DFT results

We ran HISS on AsBi<sub>3</sub>In<sub>4</sub> [Pmm2] and found that its volume is 34.9 Å^3/atom.
We ran DFT-PBEsol on O<sub>5</sub>Rb<sub>2</sub>SSe [P1] and found that its volume is 20.9 Å^3/atom.